Calculated properties

Task: estimate the DFT (PBEsol) result for LiInTe$_2$ (P3m1) (biaxially strained by +2.25% in the (0001) plane, cell otherwise fixed).
Answer: lowest optical-branch frequency at the BZ center (negative for an imaginary mode) 31.50 cm^-1